Simulation summary

[OFR2] Ta3C2N (space group Ama2) (remark: doubtful: it includes the strain energy of another functional's geometry): energy of mixing from TaN and TaC in the P-62m structure = -35.62 meV/atom